Simulation summary

r2SCAN-D4/SMD//B3LYP-D4 gives In-P bond breaking by OH⁻(aq) in InP modeled as an In(OH)2(H2O)-PH2 cluster (no further explicit waters, etchant at 1 mol/L, hydrolysis) (remark: this method missed its lab check; includes the metal's uptake of water; the metal may hold too few waters; with so few waters the separated reactants lie too high, so the etchant seems too reactive) a G_rel of the reactant complex (RC) at 25 °C, with the infinitely separated reactants set to zero of -83.4 kJ/mol, a free energy ΔG at 25 °C of the first activated complex, in which In-O forms as In-P breaks, taking the separated reactants as zero of 16.5 kJ/mol, a G(INT) − G(separated reactants), bond broken, no new non-aqua group on the metal, 25 °C of 10.6 kJ/mol and a Gibbs free energy of the product complex relative to the separated reactants at 25 °C of -48.9 kJ/mol.

r²SCAN predicts that an O atom (bonded to 3 Ga; 2.97 Å from the defect) at an O vacancy (charge 0; the missing O was bonded to 2 Ga and 1 Zn; nearest metals Ga at 1.5 Å, Ga at 1.7 Å, Ga at 3.5 Å, Ga at 3.6 Å and Zn at 3.6 Å) in amorphous Ga-Zn oxide (Ga:Zn = 1:1) (remark: not checked against measurements; a learned potential made the glass; includes a lasting rearrangement of the glass; with the core hole its sign may differ) has an initial-state chemical shift of the O 1s binding energy from its mean in the defect-free film of 0.25 eV and an initial-state O 1s core-level shift (CLS) from the same atom's binding energy in the pristine structure of -0.14 eV.

r²SCAN predicts that F-43m GaAs containing 3.4×10²⁰ cm⁻³ of Hg_Ga defects (1.56% of Ga sites) (periodic array of neutral dopants, at the undoped r2SCAN lattice) (remark: not checked against measurements) has a computed strain-only band gap change ΔE_g on doping of -0.027 eV.

binary-encounter-Bethe (BEB) theory on G0W0 levels//ωB97X-D3(BJ) predicts that gaseous GaCl2(AsH3) (name: (arsine)dichlorogallium) (remark: not checked against measurements) has a 10 eV total electron ionisation (EI) cross-section of 0.250 Å², a 12 eV total electron ionisation (EI) cross-section of 0.904 Å², a 15 eV total electron ionisation (EI) cross-section of 3.17 Å², a 20 eV total electron ionisation (EI) cross-section of 7.12 Å², a 30 eV total electron ionisation (EI) cross-section of 11.9 Å² and a 50 eV total electron ionisation (EI) cross-section of 15.2 Å².

r2SCAN+rVV10 on rev-vdW-DF2 geometries gives an ordered monolayer of the phosphonic acid C10H6F17O3P (R-PO(OH)2 → RPO3H* + H*, R = 1H,1H,2H,2H-perfluorodecyl, H* on a surface anion) on bare tetragonal SrTiO3(001), TiO2-ended (1.65 molecules per nm², 1 per cell) (remark: this kind of calculation missed its lab check; such changes were mostly too negative) a surface-dipole contribution to the work function change on coating (vacuum-level step, no band bending) of -0.56 eV.

RPBE on rescaled rev-vdW-DF2 geometries gives subsurface interstitial H under the Al/Ru-terminated RuAl(110) surface (1.3 H atoms/nm², most stable site up to 2.15 Å deep) (remark: the same calculation in rev-vdW-DF2 missed its lab check on pure metals) a dissociative absorption energy of gaseous H2 per H atom (negative for exothermic uptake) of 0.47 eV and a ΔE relative to on-surface H of 1.02 eV.

HSE06 predicts that a vacancy on the oxygen sublattice complexed with silicon on the hafnium site (V_O–Si_Hf) in hafnium silicate in I4_1/amd (charge +1, spin 1/2, about Cs symmetry, nucleus: Si with 3 O at 1.62 to 1.63 Å, with the most spin) (remark: this charge is never the stable one) has an integrated spin magnetization in the atom's Voronoi volume of 0.592 electrons, a local s-channel spin population (PAW-sphere projection) of 0.079 electrons, an integrated p spin density inside the atomic PAW sphere of 0.137 electrons and an integrated d spin density inside the atomic PAW sphere of 0.023 electrons.

HSE06 on r2SCAN+rVV10 geometries predicts that antipolar orthorhombic (Pbca) Hf0.5Zr0.5O2 with Se on 3.12% of the anion sites (stress-free, one quasi-random Hf16Zr16O62Se2 cell) (remark: not checked against measurements) has a computed bandgap (counting any defect levels) of 3.21 eV.

r²SCAN predicts that a Ge vacancy near the interface of a HfO2/SiO2 bilayer on Si0.75Ge0.25(001) strained to match Si (7.3 Å into the Si0.75Ge0.25 from interface 4, the lower (001) face of Si0.75Ge0.25 against SiO2, at a site bonded to 1 Ge + 3 Si, Fermi level at the VBM of Si0.75Ge0.25, against Ge) (remark: one site in one model; the defect moves or rebonds away from this site; not checked against measurements) has a defect formation energy in charge state 0 of 3.24 eV.

RPBE predicts that Ge at the Ir(111)/TiN(111) coincidence interface with Ti-terminated TiN (one solute atom per 1.02 nm², matched at 16:13 surface cells, rotated by 13.9°, TiN strained by 0.8% and 0.8%) (remark: not checked against measurements; an idealized interface, with no sites tried inside the TiN) has a segregation energy at the most stable site, relative to a substitutional site in bulk Ir (negative = favorable segregation) of -0.24 eV.

r²SCAN gives an In atom (bonded to 5 O; 3.30 Å from the defect) at interstitial H (charge -1; as H on metal; nearest metals Zn at 1.7 Å, In at 1.8 Å, Ga at 2.8 Å, In at 3.3 Å and In at 3.4 Å) in amorphous multicomponent oxide with In, Ga and Zn cations in a mole ratio of 4:1:1 (remark: such values missed their lab check, which had only other elements; a learned potential made the glass; usually not the lowest form at this charge; the sign means little, as η is near 1) a C_Q (e²qQ/h) of ¹¹⁵In of 117 MHz and an EFG asymmetry parameter η of 0.93.

r2SCAN+rVV10 gives the reaction SiH4(g) → SiH3* + H* (dissociative adsorption; SiH3 goes to the As atom and H to the Ga atom) at two top atoms that face each other across a trough (bare Ga and bare As) on clean (110)-oriented GaAs surface (1.35 nm² cell) (remark: not checked against measurements) a precursor-state adsorption energy before reaction (negative = bound) of -0.35 eV and a reaction energy with the separated reactants as the zero of energy, to the product of -0.28 eV.

RPBE//rev-vdW-DF2 gives the reaction Rh(acac)(cod)* → Rh(CH3C(O)CHC(CH2)O)(cod)* + H* on Rh(211) precovered with 5.6 Al per nm² (1.78 nm² cell, acac: acetylacetonate, cod: 1,5-cyclooctadiene) (remark: the clean surface was searched harder than the layer) a coverage-induced shift of the transition-state energy from its clean-surface value, both relative to the gas phase of -0.26 eV.

rev-vdW-DF2 gives the reaction MoBr* → Mo* + Br* on Mo/Si-terminated tetragonal MoSi2(110) (remark: the saddle has no imaginary mode on a rigid slab) a d(Mo–Br) at the transition state for the bond being cleaved of 4.88 angstrom, a net Bader charge on the adsorbate in the activated complex of -0.51 e and a zero-point energy correction to the forward activation energy of -0.01 eV.

r²SCAN predicts that the R3m phase of InGaZnO4 with germanium impurities occupying 4% of the indium lattice sites (4.9×10²⁰ per cm³) (crystal with Ga and Zn in separate layers, periodic array of neutral dopants, at the undoped r2SCAN lattice, no spin-orbit coupling) (remark: not checked against measurements) has a zone-folding-corrected Fermi velocity ratio v_F(doped)/v_F(undoped band) of 0.99, a Bloch spectral weight of the unfolded band at the Fermi level E_F of 98 %, a Ge character of the band at the Fermi surface of 1.7 % and a wavefunction weight of the undoped band on the replaced atom at k_F of 1.2 %.

r2SCAN on r2SCAN+rVV10 geometries gives intact adsorbed Ru(EtCp)2 on bare Cu2O(111) (coverage 0.81 per nm²) (remark: another termination may be more stable; the surface is metastable, as it has a lower form) a change in the vacuum energy level from the adsorbate-free to the adsorbate-covered surface of -1.12 eV.